Crystal  Space group  Case  Method  Optical absorption coefficient α at 589 nm [per μm]
monoclinic Th(SO4)(TeO3)  P2_1/c  gap: HSE06, wavelength: 589, thickness: 500  r2SCAN with independent particles and HSE06's gap  0.00